Calculated properties

Calculations on electron-impact ion-pair formation from gas-phase ReOCl giving ReCl⁺ and O⁻ with ωB97M-V//ωB97X-D3(BJ) (remark: not checked against measurements; includes a large, rough spin-orbit shift) yield a thermochemical threshold at 0 K of 13.06 eV.
Calculations on the gas-phase ion-pair formation e⁻ + InMe3(SMe2) → InMe2(SMe2)⁺ + CH3⁻ + e⁻ with ωB97M-V//ωB97X-D3(BJ) (remark: not checked against measurements) yield a thermochemical threshold at 0 K of 7.81 eV.
Calculations on the gas-phase dissociative electron attachment e⁻ + c-Si5H10 → H9Si5 (SMILES [SiH]1[SiH2][SiH2][SiH2][SiH2]1) + H⁻ (parent molecule: cyclopentasilane) with CCSD(T)//ωB97X-D3(BJ) (remark: not checked against measurements) yield a thermochemical threshold at 0 K of 2.92 eV.
Calculations on the gas-phase dissociative electron attachment e⁻ + Sb(OMe) → Sb⁻ + OCH3 with B2GP-PLYP-D3(BJ)//ωB97X-D3(BJ) (remark: not checked against measurements) yield a thermochemical threshold at 0 K of 1.55 eV.
Calculations on the gas-phase dissociative ionization e⁻ + Mo(NtBu)2Me2 → Mo(NtBu)Me2⁺ + NtBu + 2 e⁻ with B2GP-PLYP-D3(BJ)//ωB97X-D3(BJ) (remark: not checked against measurements) yield a thermochemical threshold at 0 K of 11.84 eV.
With r²SCAN-D4//ωB97X-D3(BJ), we obtain for the gas-phase dissociative electron attachment e⁻ + TiF(NMe2) → TiF + NMe2⁻ (remark: not checked against measurements) a thermochemical threshold at 0 K of 3.08 eV.
Calculations on the gas-phase dissociative ionization e⁻ + TaMe → Ta⁺ + CH3 + 2 e⁻ with PBE0-D3(BJ)//ωB97X-D3(BJ) (remark: not checked against measurements; an atom's spin-orbit lowering may be too small) yield a thermochemical threshold at 0 K of 9.93 eV.
With PBE0-D3(BJ)//ωB97X-D3(BJ), we obtain for H⁺ fragment ion production via e⁻ + AsHF2 → AsF2 + H⁺ + 2e⁻ in the gas phase (remark: not checked against measurements) a thermochemical threshold at 0 K of 16.38 eV.
Calculations on the gas-phase dissociative electron attachment e⁻ + GeMe3(tBu) → GeMe3 + tBu⁻ with r²SCAN-D4//ωB97X-D3(BJ) (remark: not checked against measurements) yield a thermochemical threshold at 0 K of 2.96 eV.
Calculations on gas-phase negative ion formation via e⁻ + BBr2(SH) → BBr(SH)⁻ + Br with PBE0-D3(BJ)//ωB97X-D3(BJ) (remark: not checked against measurements) yield a thermochemical threshold at 0 K of 3.09 eV.
With B2GP-PLYP-D3(BJ)//ωB97X-D3(BJ), we obtain for the gas-phase ion-pair formation e⁻ + ZnMePh → ZnPh⁺ + CH3⁻ + e⁻ (remark: not checked against measurements) a thermochemical threshold at 0 K of 10.18 eV.
Calculations on the gas-phase dissociative electron attachment e⁻ + MoO2(NMe2) → MoO(NMe2) + O⁻ with r²SCAN-D4//ωB97X-D3(BJ) (remark: not checked against measurements) yield a thermochemical threshold at 0 K of 5.34 eV.